Calculated properties

Formula & Symmetry & System & Theory & Remark & C_Q(⁹³Nb) [MHz] \\
\hline
m-ZrO2 & - & Nb–O complex (Nb_Zr–O_i), charge 0, spin 1/2, about C1 symmetry, nucleus: Nb with 7 O at 1.92 to 2.39 Å, part of the defect, 3.72 Å from the atom with the most spin & r2SCAN on HSE06 geometries & not checked against measurements; this charge is never the stable one & -80.5 \\
wurtzite GaN & P63mc & Nb on Ga's site, charge +1, spin 1/2, about C1 symmetry, nucleus: Nb with 4 N at 1.98 to 2.05 Å, part of the defect and with the most spin & PBEsol on HSE06 geometries & not checked against measurements & -63.0 \\
zinc-blende GaP & F-43m & Nb on Ga's site, charge +1, spin 1/2, about D2d symmetry, nucleus: Nb with 4 P at 2.42 Å, part of the defect and with the most spin & r2SCAN on HSE06 geometries & not checked against measurements & -39.4 \\
monoclinic HfO2 & - & Al–Nb complex (Al_Hf–Nb_Hf), charge -1, spin 1/2, about C1 symmetry, nucleus: Nb with 7 O at 2.02 to 2.25 Å, part of the defect and with the most spin & r2SCAN on HSE06 geometries & not checked against measurements & 107 \\